thortveitite-type Ca2As2O7 [C2/m]; PBE0; magnetic moment per atom 0.00 μB per atom
LuPtAl [P-62m]; r²SCAN; magnetic moment per atom 0.00 μB per atom